According to DFT (PBEsol), orthorhombic HfO8TiZr2 (No. 21) (-1% uniaxial strain along [100]) has an E(ε) − E(0) of 0.543 meV atom⁻¹ and a uniaxial stress (tension positive) of -1.243 GPa. At the r2SCAN meta-GGA level, tetragonal BaO6SnTi2 (No. 107) (remark: doubtful: it includes the strain energy of another functional's geometry) shows an E_f of -3.0 eV per atom. At the DFT (PBEsol) level, orthorhombic S2Zr (No. 29) (-1.5% uniaxial strain along [100]) shows a lowest q = 0 optical phonon frequency ν_opt (minus sign if imaginary) of 87.75 1/cm. At the DFT (PBE) level, rhombohedral S8Sn3Zr (No. 166) shows a CBM effective mass of 0.43 m_e.